DFT results

- o-HfO2(100)/a-SiO2 heterostructure, Hf atom (bonded to 1 H at 1.95 Å and 7 O at 2.02 to 2.35 Å; bonded to the added H; 1.0 Å into the orthorhombic HfO2 from the interface) at interstitial H (charge -1; 1.1 Å into the orthorhombic HfO2 from the interface) in a stack: PBEsol ΔSCF on HSE06 geometries (remark: atoms' shifts narrowly missed their lab check; one small model of the interface; the frozen core made Hf's shifts 21% too large in test molecules) Hf 4f BE shift with respect to the mean line of pristine o-HfO2 -0.53 eV, ΔE_IS(Hf 4f) relative to the mean line in defect-free o-HfO2 -0.55 eV, total minus initial-state Hf 4f binding-energy shift, both referenced to the average inside orthorhombic HfO2 without the defect 0.02 eV